Ag3Al2O4 (R-3m) was studied in DFT (r2SCAN), where its volume equals 11.4 Å³ per atom.

Within DFT (r2SCAN), RhSr3Ba3Sb2 (P-62m, hexagonal) is found to have a volume of 38.0 Å³ per atom.